{"compound": "(CH3)2NNH2(ad) on a Rh(111) slab preloaded with 1.9 acac ligands per nm²", "system": "1.57 nm² cell, acac: acetylacetonate", "method": "optB88-vdW//rev-vdW-DF2", "remark": "the same calculation in rev-vdW-DF2 missed its lab check on clean surfaces; the clean surface's cell may differ in width", "adsorption energy difference from the bare surface (positive if weaker) [eV]": -0.12}
{"compound": "scandium trialuminide", "space_group": "Pm-3m", "system": "L1₂ structure, shear on (110) along [1-10], all other stresses relaxed", "method": "r²SCAN", "energy increase ΔE relative to the unsheared crystal at 19.2% shear strain [meV per atom]": 134.0, "energy increase ΔE relative to the unsheared crystal at 21% shear strain [meV per atom]": 153.7}
{"compound": "ZrO2 glass", "system": "reaction Zr-O + H2S → Zr-SH + H-O of one molecule with one Zr-O bond, attack on Zr bonded to 6 O, cleaving one typical 2.04 Å bond to O that links 3 Zr, at 106° and 142° to that bond", "method": "r2SCAN+rVV10", "remark": "a learned potential made the glass; other bonds change too", "zero-point contribution to the precursor-state energy (referenced to the gas-phase molecule and pristine glass) [eV]": 0.16}
{"compound": "otherwise clean GaN(10-10), strained by −1.5% in its plane", "system": "reaction H* + H* → H2(g) (recombinative desorption) at two bonded surface atoms (Ga-H and N-H), 1.28 nm² cell", "method": "HSE06-D3(BJ)//r2SCAN+rVV10", "remark": "r2SCAN+rVV10 missed its lab check on barriers", "reaction barrier [eV]": 2.58, "reverse barrier from the adsorbed products [eV]": 0.72}
{"compound": "W(110)/m-HfO2(010)/W(110) MIM structure with 5.6 added oxygen atoms per nm²", "system": "Hf atom (bonded to 6 O at 2.05 to 2.18 Å and 1 H at 2.21 Å; bonded to the added H; 2.8 Å into the monoclinic HfO2(010) from the electrode's outer plane) at H on O's site (1.8 Å into the monoclinic HfO2(010) from the electrode's outer plane) in a stack", "method": "PBEsol ΔSCF on r2SCAN geometries", "remark": "atoms' shifts narrowly missed their lab check; one small model of the interface; includes a wider rearrangement of the stack; without the defect, a final state screened by an electron from the metal, up to 1 eV under the poorly screened one; a final state screened by an electron from the metal, up to 1 eV under the poorly screened one; the frozen core made Hf's shifts 21% too large in test molecules", "ΔBE (Hf 4f, same atom, with defect minus without) [eV]": -0.55, "initial-state Hf 4f binding energy shift relative to the same atom in the defect-free structure [eV]": -0.24, "Hf 4f chemical shift due to final-state effects, relative to the same atom in the defect-free system [eV]": -0.31}
{"compound": "theta-Al2O3", "space_group": "C2/m", "system": "Fe migration by the interstitial mechanism, path: the lowest for long-range travel along one line, charge +3", "method": "PBEsol", "remark": "a rival form or path lies close; the supercell may bias an open shell's anisotropy; not checked against measurements", "lowest principal component of the activation elastic dipole tensor, transition state minus the orientation average of the ground state (positive if the crystal expands) [eV]": -6.7, "middle principal value of the elastic dipole difference between the transition state and the orientational average of the ground state, positive for expansion [eV]": -1.5, "largest eigenvalue of ΔPij = Pij(saddle) − ⟨Pij(ground state)⟩ averaged over orientations (positive for lattice expansion) [eV]": 3.5}
{"compound": "a-SiO2 terminated by OH at an areal density of 4.1 nm⁻²", "system": "band of the Si-O stretch of O bonded to Hf and Si (mixed with the symmetric Hf-O stretch of O bonded to Hf and Si; motion of the slab's own bonds; the higher in wavenumber of 2 such; one mode per cell) at the reacting site before the step (O)2HfCl2* + H2O → (O)2HfCl(OH)* + HCl (earlier: HfCl4 binds at O-H and loses Cl as HCl, then the grafted group loses Cl as HCl to another O-H), computational cell 1.5 nm² in area", "method": "rev-vdW-DF2", "remark": "not checked against measurements; one small patch, and a learned potential made the glass", "IR band intensity per simulation cell (electric field along the surface normal) [km/mol]": 370}
{"compound": "diffusion of the interstitial H along the coincidence interface of Si-terminated NiSi2(111) with Si-terminated 3C-SiC(111)", "system": "coincidence-site match of 9:13 surface cells, θ = 13.9°, SiC strain 2.9%, 2.9%", "method": "r²SCAN", "remark": "this method missed its lab check; an idealized interface; some host atoms leave their sites in the lowest form", "energy barrier to migration along [-101] [eV]": 1.07, "energy barrier to migration along [1-21] [eV]": 1.07, "excess migration barrier over bulk for the easiest direction [eV]": 0.79, "migration barrier in the easiest direction minus the bulk's, plus the segregation energy [eV]": -0.56}
{"compound": "β-Si3N4(0001) with NH2 and NH coverages of 6.0 and 6.0 nm⁻²", "system": "band of the antisymmetric N-H stretch of NH2 bonded to Hf (3 modes per cell) at the reacting site before the step N-H* + N-Hf(NH2)3* → (N)2Hf(NH2)2* + NH3 (earlier: HfCl4 binds at N-H and loses Cl as HCl, then NH3 replaces the grafted group's Cl with NH2, releasing HCl (three times)), computational cell 1.5 nm² in area", "method": "r2SCAN+rVV10", "remark": "such values missed their lab check in r2SCAN+rVV10", "intensity-weighted centroid of the harmonic frequencies [cm-1]": 3561, "band position with Morse anharmonic correction [cm-1]": 3402, "harmonic wavenumber ν̃ of the deuterated analogue (D instead of H) [cm-1]": 2621}
{"compound": "surface reaction SiHCl3(ads) → SiCl3(ads) + H(ads) on CoSi(100) (Co/Si termination, Co precoverage 20.5 nm⁻²)", "system": "slab area 1.17 × 10⁻¹⁴ cm² per cell", "method": "harmonic transition-state theory on rev-vdW-DF2", "remark": "this method missed its lab check on clean surfaces' barriers; it may split as it lands; the path may rise further; only an estimate, as no saddle converged; may be too fast, as any rise to the separated fragments isn't counted; further bonds break past the saddle", "log10 of the forward rate constant in s⁻¹ at 200 °C": 8.2, "log10 of the forward rate constant in s⁻¹ at 300 °C": 8.9, "log10 of the forward rate constant in s⁻¹ at 400 °C": 9.3}
{"compound": "polar o-phase (Pca21) ZrO2 (010) film with 6 layers of metal ions and vacuum on both sides", "system": "polar axis c, 2×1 cell, bare surfaces, 1 Ti substituting for Zr per 54 Å² cell, dopants in the second cation layer", "method": "one-shot HSE06 on r2SCAN+rVV10 orbitals and geometries", "remark": "not checked against measurements", "solution energy E_sol referenced to rutile-phase TiO2 and monoclinic ZrO2 [eV per Ti]": -0.307}
{"compound": "rhombohedral barium titanate", "space_group": "R3m", "system": "N on the O site (NO)", "method": "r2SCAN with HSE06 band edges", "remark": "a further charge may be stable; this method missed its lab check", "most positive stable charge state [e]": 5, "q_min (lowest stable charge state) [e]": -1}
{"compound": "amorphous Ga-Zn oxide (Ga:Zn = 1:1)", "system": "O atom (bonded to 2 Ga and 1 Zn at 1.83 to 1.98 Å), defect-free, quenched sample 5", "method": "LAK on r2SCAN geometries", "remark": "such values missed their lab check; a learned potential made the glass", "¹⁷O quadrupole coupling constant (C_Q) [MHz]": 4.93}
{"compound": "chlorine loss from adsorbed SiClI (SiClI* → SiI* + Cl*) on the Si/Ti-terminated C54-TiSi2(131) slab with bulk axes a < b < c", "method": "RPBE//rev-vdW-DF2", "remark": "no saddle was found on the path", "forward barrier on the proposed reaction coordinate, measured from the adsorbed reactant [eV]": 0.00}
{"compound": "cleavage of the Si-N bond in Si(NHSiH3)(NH2)2-NHSiH3 (Si3N4 cluster model) by aqueous HF in the presence of H3PO4", "system": "1 M pre-complexed etchant, +3 explicit H2O, associative route", "method": "r2SCAN-D4/SMD//B3LYP-D4", "remark": "this method missed its lab check; the change with temperature is unreliable; probably overstates the barrier, as another protonated group would leave first; ωB97M-V's Si-N barriers are far below those from measured etch rates", "log10 of the Eyring rate constant per bond (s⁻¹) at 80 °C and 1 M preassociated etchant": 7.2, "log10 of the Eyring rate constant per bond (s⁻¹) at 160 °C and 1 M preassociated etchant": 8.5}
{"compound": "bare CoSi2(111), ending in a Si-Co-Si trilayer", "system": "Cl atom (bonded to W; Cl-W 2.36 Å) of intact adsorbed WCl5, coverage 0.91 per nm²", "method": "RPBE ΔSCF on r2SCAN+rVV10 geometries", "remark": "its lab check passed, but had no case like this; may be in another magnetic state; at best metastable, as a reacted form is lower; a charge-transfer final state, so the main line may lie higher", "Cl 2p3/2 binding energy (referenced to the Fermi level, calibrated to one measured line) [eV]": 197.33}
{"compound": "ClF3 adsorbed on fluorinated rutile SnO2(110), with 4.7 terminal F and 4.7 bridging F per nm²", "system": "coverage 0.78 per nm², intact", "method": "ωB97M-V//r2SCAN+rVV10", "remark": "not checked against measurements; depends on the slab's thickness", "E_slab+ads − E_slab − E_ads,free [eV]": -0.46}
{"compound": "a-GaZnO (Ga:Zn = 1:2)", "system": "O atom (bonded to 1 Ga and 3 Zn; 3.43 Å from the defect) at an O vacancy with one H 2.4 Å away (charge -1; as H on metal; the missing O was bonded to 1 Ga and 3 Zn; the metals nearest to the vacant site are Zn at 1.6 Å, Ga at 1.8 Å, Zn at 2.0 Å, Zn at 2.5 Å and Zn at 3.5 Å)", "method": "HSE06 on r2SCAN geometries", "remark": "such values missed their lab check; a learned potential made the glass; metals trap two of the electrons, and in HSE06 such forms are almost never as stable as charge +1", "¹⁷O quadrupole coupling constant (C_Q) [MHz]": -3.43}
{"compound": "a-InGaZnO4 at a low density of 5.24 g/cm³", "system": "Ga atom (neighbours O at 1.80, 1.86 and 1.87 Å; nearest metal Zn at 2.66 Å; 2.66 Å from the defect) with the most spin in its sphere at an O vacancy holding one H (charge 0; as H on metal; the missing O was bonded to 2 In and 2 Zn; nearest metals In at 2.0 Å, Zn at 2.2 Å, Zn at 2.2 Å, In at 2.2 Å and Ga at 2.7 Å)", "method": "LAK on r2SCAN geometries", "remark": "not checked against measurements; a learned potential made the glass; it may ionize in a larger cell; the isotropic part lacks core polarization; this form is never the stable one in HSE06", "⁶⁹Ga isotropic HFC constant [MHz]": 1573, "principal ⁶⁹Ga hyperfine coupling constant of smallest magnitude [MHz]": 1500, "intermediate-magnitude principal component of the gallium-69 hyperfine interaction [MHz]": 1505, "⁶⁹Ga hyperfine coupling Azz (largest-magnitude principal value) [MHz]": 1713}
{"compound": "polar o-HfO2 co-doped on the cation sublattice with Si (6.25%) and Ti (6.25%)", "system": "cell relaxed to zero stress, single Hf28Si2Ti2O64 SQS, all units switched together via the tetragonal structure", "method": "r2SCAN+rVV10", "remark": "the polar phase is strongly distorted; the tetragonal structure is distorted", "transition-state cell volume normalised by the number of cation sites [Å³]": 32.98, "calculated electronic band gap (at the transition state) [eV]": 3.51}
{"compound": "inward diffusion of B at the Si-terminated ZrSi2(021) surface", "system": "axes c < a < b, 1.6 B atoms/nm², from its most stable site up to 2.58 Å deep to that 2.58 to 5.16 Å deep", "method": "r2SCAN+rVV10 on rescaled rev-vdW-DF2 geometries", "remark": "not checked against measurements; metastable, as a structure with a displaced host atom lies lower; the saddle leads to a state with a displaced host atom", "overall energy barrier without zero-point correction [eV]": 1.36}
{"compound": "titanium silicon carbide", "space_group": "P63/mmc", "system": "vacancy-mediated migration of Cr, occupying the Si lattice site, associated with a missing Si atom", "method": "RPBE on r2SCAN geometries", "remark": "not checked against measurements; activation energies built on it missed their lab check", "barrier to migration parallel to the (001) plane [eV]": 0.75, "peak energy of the highest impurity–vacancy exchange step, measured from the most strongly bound impurity–vacancy pair [eV]": 0.70}
{"compound": "N(CH3)2-precovered (3.7 nm⁻²), Si-terminated Mo3Si(110) with adsorbed MoO2Cl2", "system": "slab area 1.35 × 10⁻¹⁴ cm² per cell", "method": "rev-vdW-DF2", "remark": "this method missed its lab check on clean surfaces; the layer rearranges into a higher form than its reference, and a lower one may exist; it may split as it lands; the search may have missed a lower arrangement of the layer", "adsorption energy difference from the bare surface (positive if weaker) [eV]": 0.44}
{"compound": "the reaction Al(CH3)2Cl2* + RuCl3* → Ru(CH3)Cl3* + Al(CH3)Cl2* on Al/Ru-terminated RuAl(110)", "method": "harmonic transition-state theory on r2SCAN+rVV10//rev-vdW-DF2", "remark": "the same calculation in rev-vdW-DF2 missed its lab check on barriers; a bond is so stretched that an adsorbate may be little more than its pieces; close to its periodic image, so may depend on the cell's size; only an estimate, as no saddle converged; the slab's lower magnetic state isn't used", "log10 of the forward rate coefficient in s⁻¹ per surface site at 200 °C, for unit coverages of the reactants": 11.4, "log10 of the forward rate coefficient in s⁻¹ per surface site at 300 °C, for unit coverages of the reactants": 11.4, "log10 of the forward rate coefficient in s⁻¹ per surface site at 400 °C, for unit coverages of the reactants": 11.4}